Calculated properties

GeH₂Br₂ in #12; rVV10; atomic volume 23 Å³/atom